r²SCAN+D3(BJ)-ATM gives the ZrCa2O4 (010) surface (Pbam) (9.8 Å film) an ionization potential (IP) of 5.22 eV.
HSE predicts that the SnIn2SrO6 (11-20) surface (R-3) (8.3 Å film) has an ionization potential (IP) of 7.34 eV.